When TaSi (Fm$\bar{3}$m, No. 225) is calculated with GGA-PBE, the density is 10.13 g/cm³, the average nearest-neighbor distance is 2.578 Å, the cell length a is 5.156 Å and the mean bond length between the Si site and its 6 nearest neighbours is 2.578 Å. When BaSrZr$_{2}$O$_{6}$ (Amm2, No. 38) is calculated with GGA-PBE, the density is 5.630 g/cm³, the average nearest-neighbor distance is 2.234 Å, the cell length a is 8.398 Å, the b lattice parameter is 5.940 Å, the c is 5.953 Å and the mean bond length between the Zr site and its 6 nearest neighbours is 2.102 Å. When face-centered tetragonal In (+1.5% biaxial strain in the (001) plane) is calculated with GGA-PBE, the density is 6.857 g/cm³ and the average nearest-neighbor distance is 3.359 Å. As measured, unstrained In (distorted ccp, I4/mmm) has a density of 7.31 g/cm³. When Hf$_{2}$NbN$_{3}$ (P$\bar{3}$m1, No. 164) is calculated with GGA-PBE, the density is 11.96 g/cm³, the average nearest-neighbor distance is 2.232 Å, the cell length a is 3.187 Å, the c is 7.764 Å and the mean bond length between the Nb site and its 6 nearest neighbours is 2.257 Å. When cubic SrVO$_{3}$ (Pm$\bar{3}$m, No. 221) (spins alternating (111) planes) is calculated with GGA-PBE, the density is 5.371 g/cm³ and the average nearest-neighbor distance is 2.092 Å. When CaNi$_{4}$O$_{8}$ (R$\bar{3}$m, No. 166) is calculated with GGA-PBEsol, the density is 4.400 g/cm³, the average nearest-neighbor distance is 1.921 Å, the cell length a is 5.655 Å, the c is 16.47 Å and the mean bond length between the Ni site and its 6 nearest neighbours is 1.900 Å. We ran GGA-PBEsol on KNaVF$_{6}$ (F$\bar{4}$3m, No. 216) (+2% biaxial strain in the (001) plane) and found that its density is 2.626 g/cm³, its average nearest-neighbor distance is 2.017 Å, its min. Na–1NN distance is 2.232 Å, its maximum distance from Na to its first-shell neighbors is 2.334 Å and its out-of-plane strain ε$_{⊥}$ for the (001) orientation is -0.776 %. We ran GGA-PBE on MgCa$_{2}$TeO$_{6}$ (Fm$\bar{3}$m, No. 225) and found that its density is 4.457 g/cm³, its average nearest-neighbor distance is 2.103 Å, its cell length a is 7.878 Å and its mean bond length between the Ca site and its 12 nearest neighbours is 2.786 Å. We ran GGA-PBEsol on YF$_{3}$ (Pm$\bar{3}$m, No. 221) (started as R32) and found that its density is 2.983 g/cm³, its average nearest-neighbor distance is 2.165 Å, its cell length a is 4.331 Å and its shortest distance between yttrium and a neighbouring atom is 2.165 Å. In the lab, YF3 (Pnma) shows a density of 5.07 g/cm³. We ran GGA-PBE on ZnCd$_{2}$Se$_{2}$Te (P3m1, No. 156) and found that its density is 5.365 g/cm³, its average nearest-neighbor distance is 2.616 Å, its cell length a is 4.381 Å, its c is 10.72 Å and its mean bond length between the Zn site and its 4 nearest neighbours is 2.630 Å. We ran GGA-PBE on NaCl-type ZnS and found that its density is 4.879 g/cm³, its average nearest-neighbor distance is 2.550 Å, its cell length a is 5.100 Å and its mean bond length between the Zn site and its 6 nearest neighbours is 2.550 Å. In the lab, ZnS (wurtzite, P63mc) shows a density of 4.09 g/cm³ (natural mineral). When Cd7HgSe8 (P3m1) is calculated with r²SCAN, the density is 5.788 g/cm³, the average nearest-neighbor distance is 2.660 Å, the cell length a is 4.348 Å, the c is 28.37 Å and the mean bond length between the Hg site and its 4 nearest neighbours is 2.675 Å. When Cd$_{3}$SSe$_{2}$ (P$\bar{3}$m1, No. 164) is calculated with GGA-PBEsol, the density is 6.780 g/cm³, the average nearest-neighbor distance is 2.770 Å, the cell length a is 3.931 Å, the c is 9.652 Å and the mean bond length between the Cd site and its 6 nearest neighbours is 2.782 Å. When CaOsO$_{2}$Se (P4/mmm, No. 123) is calculated with GGA-PBE, the density is 6.762 g/cm³, the average nearest-neighbor distance is 2.263 Å, the cell length a is 3.883 Å, the c is 5.558 Å and the mean bond length between the Se site and its 6 nearest neighbours is 2.757 Å. We ran r²SCAN on Sn$_{2}$GeC$_{7}$ (Imm2, No. 44) and found that its density is 5.582 g/cm³, its average nearest-neighbor distance is 1.763 Å, its cell length a is 2.669 Å, its b lattice parameter is 3.020 Å, its c is 29.09 Å and its mean bond length between the C site and its 4 nearest neighbours is 1.782 Å. When ZrTiN$_{2}$Br$_{2}$ (Pmm2, No. 25) is calculated with PBE+D3(BJ), the density is 4.580 g/cm³, the average nearest-neighbor distance is 2.260 Å, the cell length a is 3.479 Å, the b lattice parameter is 4.014 Å, the c is 8.485 Å and the mean bond length between the Br site and its 2 nearest neighbours is 2.680 Å.